DFT results

[r2SCAN+rVV10] Pt2AgSe2S2 (P2/m, #10): calculated band gap Eg = 0.19 eV
[r2SCAN+rVV10] HgGa2GeAs4 (I-42m): calculated band gap Eg = 0.15 eV
[G0W0 with spin-orbit coupling] defect chalcopyrite In2ZnSe4: calculated band gap Eg = 2.09 eV [experimental value: band gap = 1.82 eV (defect chalcopyrite, 298 K)]
[an optimally tuned hybrid with spin-orbit coupling] Al2Mg2Se3S2 (P-3m1, #164): calculated band gap Eg = 2.90 eV
[r2SCANh] wurtzite-derived MoZn3N4: calculated band gap Eg = 3.21 eV
[r2SCAN+rVV10] mercury zinc telluride (Hg2ZnTe3) (Cc, #9): calculated band gap Eg = 0.21 eV
[r2SCAN] Mo2Si (Fddd): calculated band gap Eg = 0.00 eV
[r2SCAN] VWNi6 (P4/mmm): calculated band gap Eg = 0.00 eV
[HSE06+D3] Ca2SBr2 (P-3m1, #164): calculated band gap Eg = 4.42 eV
[r2SCAN+rVV10] Sc6Ni16Ge7 (Fm-3m): calculated band gap Eg = 0.00 eV
[HSE06] MnInAlS4 (I-4): calculated band gap Eg = 3.27 eV
[HSE06] indium aluminum nitride (InAlN2) (P3m1, #156): calculated band gap Eg = 2.16 eV [experimental value: Al0.5In0.5N (alloy, wurtzite, P63mc): optical gap = 2.56 eV (film, sputtered on sapphire, degenerate n-type 10^20-10^21 cm-3, Burstein-Moss shifted)]